Q: What does DD-r²SCAN give for a H–Si defect pair (H_i–Si_Hf) in m-hafnium oxide (spin-polarized, total moment 1 μB at charge state 0 and 0 μB at charge state -1) (remark: one charge is never the lowest (negative U))?
A: The ΔQ (0/-1) is 2.74 amu^½ Å and the largest atom displacement on changing charge state, 0/-1 is 1.02 Å.

Task: estimate the HSE06 result for B on the Ge site (B_Ge) in quartz-type germanium dioxide (spin-polarized, total moment 1 μB at charge state 0 and 0 μB at charge state -1).
Answer: ΔQ (0/-1) 6.01 amu^½ Å and largest atom displacement on changing charge state, 0/-1 0.68 Å

Task: estimate the DD-r²SCAN result for Ni on the Si site (Ni_Si) in disilicon dinitride oxide (Si2N2O) (space group #36) (spin-polarized, total moment 3 μB at charge state -1 and 2 μB at charge state -2).
Answer: ΔQ (-1/-2) 1.75 amu^½ Å and largest atom displacement on changing charge state, -1/-2 0.27 Å

Task: estimate the r2SCAN result for a vacancy–Ti defect pair (V_In–Ti_In) in bixbyite indium oxide (In sites: CN = 6 to O, d_avg = 2.18 Å, and CN = 6 to O, d_avg = 2.19 Å, M = 1 μB (q = -1), 0 μB (q = -2), metastable at q = -1) (remark: one charge is never the lowest (negative U)).
Answer: ΔQ (-1/-2) 2.30 amu^½ Å and largest atom displacement on changing charge state, -1/-2 0.15 Å

Q: What does DD-r²SCAN give for a vacancy–B defect pair (V_N–B_Al) in aluminum nitride (AlN) (spin-polarized, total moment 1 μB at charge state +2 and 0 μB at charge state +1)?
A: The ΔQ (+2/+1) is 2.41 amu^½ Å and the largest atom displacement on changing charge state, +2/+1 is 0.35 Å.

Q: What does HISS give for a P–P defect pair (P_Si–P_Si) in low quartz (silica) (total spin moment of 1 μB in the -1 charge state and 0 μB in the -2 charge state, with a metastable structure in the -2 charge state) (remark: one charge is never the lowest (negative U); it has rearranged away from the named sites)?
A: The ΔQ (-1/-2) is 9.11 amu^½ Å and the largest atom displacement on changing charge state, -1/-2 is 0.97 Å.

Q: What does HISS give for Mo on the Zn site (Mo_Zn) in zinc oxide (ZnO) (spin-polarized, total moment 0 μB at charge state +4 and 1 μB at charge state +3) (remark: an unsure charge correction)?
A: The ΔQ (+4/+3) is 3.53 amu^½ Å and the largest atom displacement on changing charge state, +4/+3 is 0.16 Å.

Task: estimate the HISS result for a Cr–Zn defect pair (Cr_i–Zn_Si) in silicon (Si) (spin-polarized, total moment 4 μB at charge state 0 and 5 μB at charge state -1).
Answer: ΔQ (0/-1) 1.40 amu^½ Å and largest atom displacement on changing charge state, 0/-1 0.09 Å

Task: estimate the HSE06 result for a vacancy–C defect pair (V_N–C_Si) in beta-silicon nitride (N site with 3 Si ligands, mean bond length 1.73 Å, net spin moment 0 μB when the charge is +3 and 1 μB when it is +2) (remark: one charge is never the lowest (negative U)).
Answer: ΔQ (+3/+2) 4.23 amu^½ Å and largest atom displacement on changing charge state, +3/+2 0.54 Å

Task: estimate the HSE06 result for Si on Al's site next to interstitial H in alpha-Al2O3 (space group R-3c) (net spin 1 μB at charge +1 and 0 μB at charge 0, in a metastable form at charge 0) (remark: one charge is never the lowest (negative U)).
Answer: ΔQ (+1/0) 2.53 amu^½ Å and largest atom displacement on changing charge state, +1/0 0.28 Å

Task: estimate the HSE06 result for V_O near the interface of nitrided SiO2 on Si(001) (0.9 Å into the Si from interface 1, at a site bonded to 2 Si) (remark: one site in one model; one charge is only metastable; this method missed its lab check; includes rebonding).
Answer: ΔQ (0/-2) 9.2 amu^½ Å

Task: estimate the HSE06 result for a vacancy of Be in wurtzite BeO (space group P63mc) (net spin 3 μB at charge +1 and 2 μB at charge 0).
Answer: ΔQ (+1/0) 0.91 amu^½ Å and largest atom displacement on changing charge state, +1/0 0.11 Å

Task: estimate the HSE06 result for a silicon vacancy (V_Si) in the vicinity of the Si(001)-HfO2 interface (0.3 Å into the Si from interface 2, the lower (001) face of Si against HfO2, at a site bonded to 2 O + 2 Si) (remark: one site in one model; includes a wider rearrangement of the stack; this method missed its lab check; includes rebonding).
Answer: ΔQ (+2/0) 16.1 amu^½ Å

Task: estimate the r2SCAN result for a vacancy–Be defect pair (V_As–Be_Ga) in gallium arsenide (GaAs) (total magnetization 1 μB (charge +1) and 0 μB (charge 0), defect in a metastable atomic configuration at charges +1 and 0) (remark: one charge is never the lowest (negative U); one charge would lose its carrier to a band).
Answer: ΔQ (+1/0) 8.98 amu^½ Å and largest atom displacement on changing charge state, +1/0 0.79 Å

Q: What does HSE06 give for substitutional Hf on an Al site near the amorphous HfO2/amorphous Al2O3 interface (5-coordinated site (all O) in amorphous Al2O3, 1.1 Å away from interface 1) (remark: one site in one model; the glass itself may hold the carrier; not converged with the cell's size; this method missed its lab check; includes rebonding)?
A: The ΔQ (+1/-1) is 18.8 amu^½ Å.

Q: What does HISS give for an O–H defect pair (O_i–H_i) in 4H-silicon carbide (total spin moment of 1 μB in the 0 charge state and 0 μB in the -1 charge state, with a metastable structure in the -1 charge state) (remark: one charge is never the lowest (negative U))?
A: The ΔQ (0/-1) is 2.09 amu^½ Å and the largest atom displacement on changing charge state, 0/-1 is 0.29 Å.

Q: What does DD-r²SCAN give for C on Ge's site next to N on Ge's site in diamond-cubic Ge (space group Fd-3m) (net spin 0 μB at charge -1 and 1 μB at charge -2, in a metastable form at charge -1) (remark: it has rearranged away from the named sites; one charge is never the lowest (negative U); depends on the cell's size)?
A: The ΔQ (-1/-2) is 2.22 amu^½ Å and the largest atom displacement on changing charge state, -1/-2 is 0.10 Å.

Task: estimate the r2SCAN result for Cr on the Ti site (Cr_Ti) in antiferrodistortive strontium titanate (spin-polarized, total moment 1 μB at charge state +1 and 2 μB at charge state 0) (remark: depends on the cell's size; may include a distortion of the host itself).
Answer: ΔQ (+1/0) 3.65 amu^½ Å and largest atom displacement on changing charge state, +1/0 0.19 Å

Q: What does HISS give for an O–H defect pair (O_i–H_i) in zinc blende SiGe (chemically ordered alloy, total spin moment of 1 μ_B in the 0 charge state and 0 μ_B in the -1 charge state) (remark: one charge is never the lowest (negative U))?
A: The ΔQ (0/-1) is 3.89 amu^½ Å and the largest atom displacement on changing charge state, 0/-1 is 0.37 Å.

Q: What does HISS give for a vacancy–F defect pair (V_Ga–F_O) in beta-gallium oxide (with the Ga site 4-coordinated by O (⟨d⟩ = 1.84 Å) and the O site 3-coordinated by Ga (⟨d⟩ = 1.91 Å), net spin moment 1 μ_B at q = -1, 0 μ_B at q = -2, q = -2 metastable)?
A: The ΔQ (-1/-2) is 2.56 amu^½ Å and the largest atom displacement on changing charge state, -1/-2 is 0.20 Å.

Task: estimate the HSE06 result for an O vacancy near an interface of the ZrO2/SiO2/Si(001) stack (interface 3 (2nd SiO2/ZrO2) + 4.7 Å into a-ZrO2, site with 3 bonded Zr) (remark: one site in one model; one charge is only metastable; the glass itself may hold the carrier; the defect moves or rebonds away from this site; not converged with the cell's size; a lower structure may be missing; this method missed its lab check; includes rebonding).
Answer: ΔQ (+2/-1) 14.2 amu^½ Å

Q: What does HISS give for Y on Zr's site next to a vacancy of O in HfZrO4 (space group Pc) (on the O site with 1 Hf + 2 Zr neighbours at a mean 2.11 Å, net spin 0 μB at charge +1 and 1 μB at charge 0)?
A: The ΔQ (+1/0) is 3.10 amu^½ Å and the largest atom displacement on changing charge state, +1/0 is 0.24 Å.

Q: What does DD-r²SCAN give for Ag on Mg's site in MgO (space group Fm-3m) (net spin 1 μB at charge 0 and 0 μB at charge -1)?
A: The ΔQ (0/-1) is 1.48 amu^½ Å and the largest atom displacement on changing charge state, 0/-1 is 0.14 Å.

Task: estimate the DD-r²SCAN result for a N–Li defect pair (N_O–Li_Zn) in IGZO (InGaZnO4) (space group #10) (ordered cation arrangement, at the O site with 2 Ga and 2 Zn nearest neighbours, mean distance 2.03 Å, net magnetization 0 μB in charge state 0 and 1 μB in charge state -1, metastable structure in charge state 0) (remark: one charge is never the lowest (negative U); a lower electronic state was found).
Answer: ΔQ (0/-1) 1.99 amu^½ Å and largest atom displacement on changing charge state, 0/-1 0.10 Å